TaIr in Pmma, (110) single crystal, transport along [001], fully diffuse surface scattering (p = 0) by PBEsol + a Boltzmann size-effect model (remark: not checked against measurements; its bulk resistivity comes from a calculation that missed its lab check; the lattice has imaginary phonons at 295 K in one or more functionals) → ρ(295 K) of a square wire, w = h = 5 nm 39.2 uOhm cm, ρ(295 K) of a square wire, w = h = 10 nm 32.4 uOhm cm, ρ(295 K) of a square wire, w = h = 20 nm 29.1 uOhm cm
Ni2AuSn4 in R-3m, orientation-averaged, single crystal, diffuse surface scattering (p = 0) by RPBE + a Boltzmann size-effect model (remark: not checked against measurements; its bulk resistivity comes from a calculation that missed its lab check) → ρ(295 K) of a square wire, w = h = 5 nm 45.3 uOhm cm, ρ(295 K) of a square wire, w = h = 10 nm 29.8 uOhm cm, ρ(295 K) of a square wire, w = h = 20 nm 21.9 uOhm cm, ρ(295 K) of a square wire, w = h = 50 nm 17.4 uOhm cm
monoclinic CoGe in C2/m, (011) top surface, current along [01-1], single crystal with fully diffuse surfaces by r2SCAN + a Boltzmann size-effect model (remark: not checked against measurements; its bulk resistivity comes from a calculation that missed its lab check) → ρ(295 K) of a square wire, w = h = 5 nm 56.9 uOhm cm, ρ(295 K) of a square wire, w = h = 10 nm 40.8 uOhm cm, ρ(295 K) of a square wire, w = h = 20 nm 32.9 uOhm cm
LiRh3 in Imm2, (001) single crystal, transport along [100], fully diffuse surface scattering (p = 0) by r2SCAN + a Boltzmann size-effect model (remark: not checked against measurements; its bulk resistivity comes from a calculation that missed its lab check) → ρ(295 K) of a square wire, w = h = 5 nm 11.9 uOhm cm, ρ(295 K) of a square wire, w = h = 10 nm 9.75 uOhm cm, ρ(295 K) of a square wire, w = h = 20 nm 8.60 uOhm cm
LuAlSi in Cmcm, (011) single crystal, transport along [100], fully diffuse surface scattering (p = 0) by r2SCAN + a Boltzmann size-effect model (remark: not checked against measurements; its bulk resistivity comes from a calculation that missed its lab check) → ρ(295 K) of a square wire, w = h = 5 nm 30.5 uOhm cm, ρ(295 K) of a square wire, w = h = 10 nm 20.7 uOhm cm, ρ(295 K) of a square wire, w = h = 20 nm 15.5 uOhm cm
Pd2In in Pnma, (100) single crystal, transport along [010], fully diffuse surface scattering (p = 0) by r2SCAN + a Boltzmann size-effect model (remark: not checked against measurements; its bulk resistivity comes from a calculation that missed its lab check) → ρ(295 K) of a square wire, w = h = 5 nm 28.3 uOhm cm, ρ(295 K) of a square wire, w = h = 10 nm 19.1 uOhm cm, ρ(295 K) of a square wire, w = h = 20 nm 14.4 uOhm cm